HISS run on half-Heusler HfPtPb (1 1 0) surface, 11.3 Å film (remark: doubtful: it includes the strain energy of another functional's geometry) finished: surface formation energy = 1.80 J m⁻²
r²SCAN+D3(BJ)-ATM run on monoclinic KAuS3 (0 0 1) surface [C2/c], 10.3 Å film finished: theoretical smallest valence-to-conduction band gap at the same k-point = 2.278 eV
SOGGA run on Mo3Ir2Cu3 [R32] finished: density of states within about 0.4 eV of the Fermi energy = 0.686 states/eV per atom
optB88-vdW run on hexagonal Nb3GaC2 [P6_3/mmc], hafnium-on-niobium substitution (Hf_{Nb}) (3-fold site), 1 in 24 finished: density of states within about 0.4 eV of the Fermi energy = 0.331 states/eV per atom
r²SCAN run on tetragonal VCo3Ga2 (1 1 0) surface [P4/mmm], 3.8 Å film (remark: doubtful) finished: density of states within about 0.2 eV of the Fermi energy = 0.719 states/eV per atom, spin polarisation near the Fermi level = -14.53 %, largest single-site spin moment (m_max) = 1.732 μ_B
HSE06 run on monoclinic Nb3B4 [C2/m], titanium-on-niobium substitution (Ti_{Nb}) (7-fold site), 1 in 15 finished: density of states within about 0.4 eV of the Fermi energy = 0.239 states/eV per atom
HSE06 run on monoclinic Ta2NbMo8 [C2/m] finished: theoretical band gap = 0.00 eV
PBEsol+DMFT run on tetragonal MoFe4 (1 0 0) surface [I4/m], 9.6 Å film finished: highest long-lived on-site d-electron moment in the paramagnetic (PM) phase = 2.578 μ_B, maximum short-time (τ = 0) d-shell moment = 2.791 μ_B
MS1 run on tetragonal Ag2Fe2Rh8AlGa3 [I4/mmm] finished: net magnetic moment μ = 0.59 Bohr magnetons per atom
r²SCAN run on cubic MgMnAu2 [Fm-3m] finished: lattice constant a = 6.469 Å, theoretical density = 11.61 g/cm3, mean nearest-neighbour (NN) spacing = 2.801 Å, smallest interatomic separation = 2.801 Å
PBEsol run on monoclinic CrTi2Te4 (1 1 0) surface [C2/m], 10.8 Å film finished: theoretical band gap = 0.00 eV
PBEsol run on tetragonal LaZnGa3 [I4mm], neutral gallium-on-zinc antisite (Ga_{Zn}), 25-atom cell, from the pure elements finished: defect formation enthalpy ΔHf = 0.05 eV
N12 run on tetragonal Sc3GeN [P4/mbm] finished: density of states within about 0.2 eV of the Fermi energy = 0.867 states/eV per atom
BEEF-vdW run on trigonal LuPdSn [P31m], hafnium-on-lutetium substitution (Hf_{Lu}), 1 in 9 finished: density of states within about 0.4 eV of the Fermi energy = 0.379 states/eV per atom
r²SCAN+rVV10 run on KNa2Ag3P2 [R-3m], Ni substituting for Ag, 1 in 12 finished: net spin magnetic moment per cell = 1 μ_B, largest single-site spin moment (m_max) = 0.748 μ_B
TASK run on tetragonal Mg2AgGaS4 [I-42m] finished: mh* (harmonic average over directions) = 2.132 m0